First-principles data

AlCu₂BSe₄ (I-4), antisite B on the Al sublattice (B_Al), in the growth that favours it most by r2SCAN with HSE06 band edges → midgap formation energy 0.46 eV
MoCrSr₂O₆ (C2/m), (20-1) slab, top layer half a layer of Cr, then 2 O by r2SCAN+U → direction-averaged surface stress (tensile positive) -1.8 N/m
BaTa2O6 (P-31m), Fe on Ta's site by HSE06 → (+/0) CTL above the VBM 0.55 eV, (+/0) CTL below the CBM 5.38 eV, (0/-) CTL above the VBM 1.77 eV, (0/-) CTL below the CBM 4.16 eV, (-/2-) CTL above the VBM 2.23 eV, (-/2-) CTL below the CBM 3.70 eV
Cu₂O₃ (Fdd2), Cl-on-O substitution (Cl_O), site 8a at 0 0 0.08 by HSE06 (remark: further charges may be stable) → (+/0) CTL above the VBM 0.88 eV, (+/0) CTL below the CBM 0.67 eV
NbLi₃O₄ (I-43m), W-on-Nb substitution (W_Nb) by r2SCAN with HSE06 band edges → number of unpaired spins in charge state +1 0.00, number of unpaired spins in charge state 0 1, number of unpaired spins in charge state -1 0.00
Zn₂Rh₇La₃ (R-3m), neutral Zn vacancy (V_Zn), Zn-rich by r2SCAN → formation energy before relaxation 2.05 eV, total moment difference (final − initial) 0.0 μB
zinc-blende GaAs (F-43m), N on As's site next to interstitial H by HSE06 → binding energy Eb (positive means attraction) for (N_As-Hᵢ)⁺ formed from N_As⁰ + Hᵢ⁺ 1.34 eV, binding energy Eb (positive means attraction) for (N_As-Hᵢ)⁰ formed from N_As⁰ + Hᵢ⁺ + e⁻ 1.68 eV
In₂Zn₄Ca₃ (C2/m), (20-1) slab, top layer Ca, then Zn by r2SCAN → vacuum work function 2.48 eV